| Formula | Symmetry | System | Theory | Computed bandgap energy [eV] | expt. |
|---|---|---|---|---|---|
| ZrRb2ClBr5 | #107 | - | B3PW91 | 4.3 | - |
| AuSr2Sb | #166 | on the lattice of Sr2AuAs | LDA | 0.0 | - |
| Ni2ZrSi2 | #139 | +0.75% uniaxial strain along [001] | BLYP | 0.0 | - |
| PtSrO3 | #182 | - | HSE06 | 3.7 | - |
| Fe2BaC2 | #139 | +3% biaxial strain in the (001) plane, other dimensions held | HSE06 | 0.0 | - |
| AgAuZrMg | #216 | - | TPSS | 0.0 | - |
| AgMnInTe3 | P1 | +3% biaxial strain in the (100) plane | HSE06 | 1.2 | - |
| A15 BiNb3 | - | - | SCAN+rVV10 | 0.0 | band gap = 0 eV (A15, a metal, no gap) |
| ordered In0.5Ga0.5S | #11 | +1.6% biaxial strain in the (010) plane | TASK | 1.9 | - |
| LiCuAl2Se4 | I-4 | - | PBEsol | 1.7 | - |
| SnGe | P63mc | +1% uniaxial strain along [0001], other dimensions held | HSE06 | 0.0 | - |
| ordered Zr0.5Ti0.5PtSi | #115 | -3% biaxial strain in the (001) plane | LDA | 0.9 | - |